Computed values

HSE03 predicts that Li4In3Ga intermetallic in No. 123 (remark: doubtful) has an electronic density of states near the Fermi level (within about 0.2 eV) of 0.260 states/eV per atom.

HSE gives LiMgHgBi intermetallic in No. 216 (remark: doubtful: the gap is so narrow that the bands may be crossed or inverted) a calculated minimum direct band gap of 0.138 eV.

HISS gives TaRh2B4 in Immm (+0.75% uniaxial strain along [001]) an electronic density of states near the Fermi level (within about 0.2 eV) of 0.165 states/eV per atom, a strain-induced change in total energy of 0.837 meV atom⁻¹ and a uniaxial stress (tension positive) of 3.902 GPa.

rVV10 gives ZrSb2O6F2 in No. 164 (remark: without LO-TO splitting) a highest-frequency Γ mode without LO–TO splitting of 868 cm^-1.

WC predicts that Sc4HfCu intermetallic in No. 123 has a V/N of 21.0 Å³ per atom.

HSE predicts that Zr3TiBi2P2 (zirconium titanium bismuth phosphide) in No. 156 has an electronic density of states near the Fermi level (within about 0.2 eV) of 0.223 states/eV per atom.

AM05 gives B2PAs in I-42d (-0.8% biaxial strain in the (100) plane) a calculated band gap of 0.99 eV.

GGA-PBEsol gives Mg2CdSe2Te in Cmc21 (-1% uniaxial strain along [100]) (remark: without LO-TO splitting) a highest-frequency Γ mode without LO–TO splitting of 286 cm^-1.

vdW-DF2 gives V4C3 (vanadium carbide) in No. 12 (remark: doubtful: it includes the strain energy of another functional's geometry) a total-energy difference E − E_Cmmm of 33.99 meV atom⁻¹.

r2SCAN+rVV10 predicts that PtMoTe4 in P-6m2 has a V/N of 25.9 Å³ per atom.

HSE predicts that YZnBC in No. 129 (remark: without LO-TO splitting) has a highest-frequency Γ mode without LO–TO splitting of 1247 cm^-1.

HLE17 gives SnSiGe2 in No. 156 ((0001) biaxial strain, ε = +3%) (remark: doubtful: the k-mesh, or the interpolation on it, may be too coarse) an electronic density of states near the Fermi level (within about 0.2 eV) of 0.052 states/eV per atom.

PET-MAD-S 1.6 (machine-learned potential) predicts that ZrGaInAl intermetallic in No. 47 (remark: doubtful: it relaxed to a cell whose proportions differ from the given one's by over 8%) has a V/N of 18.8 Å³ per atom.

HSE predicts that CsCl-type KH in No. 221 (+2.4% (001) biaxial strain, out-of-plane dimension fixed) has a calculated minimum direct band gap of 4.724 eV, a strain-induced change in total energy of 3.226 meV atom⁻¹ and an average in-plane stress (tensile positive) of 1.172 GPa.

r2SCAN+D3(BJ)-ATM predicts that CsNaOsO4 (cesium sodium osmium oxide) in No. 82 has a direction-averaged optical dielectric constant of 2.454 and a n_∞ (orientational average) of 1.567.

DFT-LDA gives Ge5SSeTe3 in No. 8 ((001) biaxial strain, ε = +1%) a strain-induced change in total energy of 1.178 meV atom⁻¹ and an average in-plane stress (tensile positive) of 0.781 GPa.

r2SCAN+D3(BJ)-ATM+SOC gives Ti4CuGaN2 (titanium copper gallium nitride) in No. 187 a V/N of 12.5 Å³ per atom.

r²SCAN gives CuGa2AsS2 in No. 119 a V/N of 20.0 Å³ per atom.

HSE gives SrGeSe2 in No. 8 a V/N of 28.7 Å³ per atom.

HSE gives Sc2CuAgSe4 in Cm a mass per unit volume of 5.305 g/cm³, a ⟨d_NN⟩ of 2.568 angstrom, an a of 15.05 angstrom, a unit-cell parameter b of 3.947 angstrom, a c-axis lattice parameter of 6.799 angstrom and a lattice parameter β (conventional cell) of 116.5 deg.

r²SCAN predicts that NbTi3Si4 (niobium titanium silicide) in No. 25 has a mass per unit volume of 4.793 g/cm³, a ⟨d_NN⟩ of 2.664 angstrom, an a of 2.892 angstrom, a unit-cell parameter b of 8.380 angstrom, a c-axis lattice parameter of 4.987 angstrom and a mean distance d_avg of the 12 nearest atoms from the Nb site of 2.793 angstrom.

EAM (force field) gives TaNi5 intermetallic in No. 65 ((001) biaxial strain, ε = -2.25%) a V/N of 11.3 Å³ per atom.

HSE gives WMo2Cr intermetallic in No. 99 a calculated band gap of 0.00 eV.

HSE predicts that rock-salt HfN in Fm-3m (+1% biaxial strain in the (111) plane) has an electronic density of states near the Fermi level (within about 0.2 eV) of 0.265 states/eV per atom, a mean magnitude of the group velocity on the Fermi surface of 12.26 10⁵ m/s, a strain-induced change in total energy of 3.215 meV atom⁻¹ and an average in-plane stress (tensile positive) of 4.642 GPa.

AM05 predicts that Sn5SSe4 in No. 12 has a V/N of 25.8 Å³ per atom.

r²SCAN gives YScIn2N4 (yttrium scandium indium nitride) in No. 139 (at 4 gigapascals) a lowest zone-center optical phonon frequency (negative if imaginary) of 119.5 cm^-1.

N12 predicts that SnZn4Se4Te in No. 160 (remark: doubtful: it includes the strain energy of another functional's geometry) has a ΔH_f of -0.36 eV atom⁻¹.

PET-OMAD-S (machine-learned potential) gives Hg4CdSeTe4 in No. 160 a ΔH_f of -0.19 eV atom⁻¹.

r2SCAN+D3(BJ) predicts that Zr3TiS8 (zirconium titanium sulfide) in No. 166 has a mass per unit volume of 3.570 g/cm³, a ⟨d_NN⟩ of 2.492 angstrom, an a of 7.226 angstrom, a c-axis lattice parameter of 17.84 angstrom and a mean distance d_avg of the 3 nearest atoms from the S site of 2.529 angstrom.

r²SCAN predicts that AlInGaBAs4 in No. 6 has an a of 5.658 angstrom, a unit-cell parameter b of 3.896 angstrom, a c-axis lattice parameter of 7.834 angstrom, a mass per unit volume of 5.019 g/cm³, a ⟨d_NN⟩ of 2.303 angstrom and a lattice parameter β (conventional cell) of 90.05 deg.

WC predicts that ScPdAgZn intermetallic in No. 216 has a V/N of 16.2 Å³ per atom.

PET-OMAD-S (machine-learned potential) predicts that AgCu2VSe4 (silver copper vanadium selenide) in No. 111 has a B_0 of 32 GPa.